- ordered BaZnGe$_{0.5}$Sn$_{0.5}$ (P-6m2, no. 187), ε_[0001] = -1.5%, uniaxial: DFT-PBEsol volume 28.5 Å³ per atom